{"compound": "a-InGaZnO (In:Ga:Zn = 3:1:2)", "system": "Ga atom (neighbours O at 1.83, 1.85 and 1.86 Å; nearest metal Ga at 3.10 Å; 1.73 Å from the defect) with the most spin in its sphere at an O vacancy (charge +1; the missing O was bonded to 2 In and 1 Ga; nearest metals Ga at 1.7 Å, In at 2.1 Å, In at 2.4 Å, Ga at 3.4 Å and Zn at 3.5 Å)", "method": "LAK on r²SCAN geometries", "remark": "a learned potential made the glass; this form is never the stable one in HSE06", "s contribution to the local spin moment in the PAW sphere [electrons]": 0.092, "p spin population ρp inside the atom's PAW sphere [electrons]": 0.092, "d-orbital spin population in the atom's PAW sphere [electrons]": 0.005}
{"compound": "N vacancy close to the Si3N4/Al0.25Ga0.75N interface for the two polar orientations of Al0.25Ga0.75N", "system": "interface 2 between Al0.25Ga0.75N (N face, (000-1)) and amorphous Si3N4, 4.0 Å into the Si3N4, 3 Si nearest neighbours", "method": "HSE06 hybrid DFT", "remark": "one site in one model; the defect moves or rebonds away from this site", "total spin moment in charge state -1 [Bohr magnetons]": 0.00, "nearest Si–Si spacing across the vacancy for q = -1 [Å]": 2.64}
{"compound": "pristine TiN(100)", "system": "reaction Ru(dmbd)(CO)3 → Ru(CO)3* + dmbd* (Ru(dmbd)(CO)3 = tricarbonyl(2,3-dimethylbutadiene)ruthenium) at a full inhibitor layer of trimethoxy(propyl)silane (bound by Si(nPr)(OMe)3 → SiC5H13O2* + CH3O*; 1.7 per nm²), less one molecule per cell,, 1.78 nm² supercell", "method": "optB88-vdW//r²SCAN+rVV10", "remark": "not checked against measurements; its electronic state is in doubt", "ΔE_rxn (separated reactants → adsorbed products) [eV]": -2.02}
{"compound": "In2O3 (amorphous)", "system": "In atom (bonded to 5 O; 2.42 Å from the defect) at interstitial H (charge -1; as a hydroxyl; nearest metals In at 2.2 Å, In at 2.4 Å, In at 2.5 Å, In at 3.0 Å and In at 3.4 Å)", "method": "LAK on r²SCAN geometries", "remark": "such values missed their lab check, which had only other elements; a learned potential made the glass; it may ionize in a larger cell; metals trap two of the electrons, and in HSE06 such forms are almost never as stable as charge +1", "indium-115 quadrupolar coupling C_Q [MHz]": -245}
{"compound": "an O vacancy holding one H in amorphous InGaZnO4 of low density (5.53 g/cm³)", "system": "mean over 3 sites with 1 Ga + 2 Zn around the site, Fermi level at the conduction band minimum, against ½O2 and ½H2", "method": "HSE06 hybrid DFT", "remark": "a learned potential made the glass; not checked against measurements", "defect formation energy, q = +1 [eV]": 2.85}
{"compound": "an isolated pair of neutral V and Sb atoms", "system": "lowest electronic state found, positive if the Sb end is positive", "method": "scalar-relativistic r²SCAN", "μ at 0.6 Å separation [D]": -3.70, "μ at 0.7 Å separation [D]": -2.93, "μ at 0.8 Å separation [D]": -3.17, "μ at 0.9 Å separation [D]": -4.42, "μ at 1 Å separation [D]": -5.15, "μ at 1.1 Å separation [D]": -4.39}
{"compound": "dried amorphous SiO2, with strained, exposed Si and 1.4 free OH per nm²", "system": "C atom (bonded to N and 2 C; C-N 1.37 Å, C-C 1.39 to 1.40 Å) of intact adsorbed benzotriazole, coverage 0.69 per nm²", "method": "PBEsol ΔSCF on r²SCAN+rVV10 geometries", "remark": "its lab check passed, but had no case like this; one small patch, and a learned potential made the glass; the surface is metastable, as it has a lower form", "C 1s core-level binding energy (CLBE, from the surface's pre-adsorption vacuum level, aligned to one measured peak) [eV]": 293.14}
{"compound": "4H-SiC", "space_group": "P63mc", "system": "K on Si's site, on the 2a site with 4 C neighbours at a mean 1.88 Å", "method": "r2SCAN meta-GGA", "r_min(K–C), charge state q = -1 [Å]": 2.31, "potassium displacement from the lattice site in the -1 charge state [Å]": 0.16, "r_min(K–C), charge state q = -2 [Å]": 2.27, "potassium displacement from the lattice site in the -2 charge state [Å]": 0.17, "r_min(K–C), charge state q = -3 [Å]": 2.35, "potassium displacement from the lattice site in the -3 charge state [Å]": 0.02}